With r2SCAN meta-GGA, we obtain for an In atom (bonded to 6 O; 3.06 Å from the defect) at interstitial H (charge -1; as H on metal; nearest metals In at 1.8 Å, In at 2.1 Å, In at 3.1 Å, In at 3.5 Å and In at 3.7 Å) in a-In-Ga-O (cation ratio In:Ga = 3:1) (remark: such values missed their lab check, which had only other elements; a learned potential made the glass; usually not the lowest form at this charge) a ¹¹⁵In NQCC (C_Q) of 159 MHz and an asymmetry parameter η of the electric field gradient tensor of 0.57.

Calculations on an In atom (bonded to 5 O; 3.73 Å from the defect) at an O vacancy holding one H (charge +1; as H on metal; the missing O was bonded to 2 Ga and 1 Zn; nearest metals Ga at 1.7 Å, Ga at 1.8 Å, Zn at 3.4 Å, Ga at 3.9 Å and In at 3.9 Å) in InGaZnO4 in a low-density amorphous state at 5.24 g/cm³ with LAK on r²SCAN geometries (remark: such values missed their lab check, which had only other elements; a learned potential made the glass) yield a ¹¹⁵In NQCC (C_Q) of 124 MHz.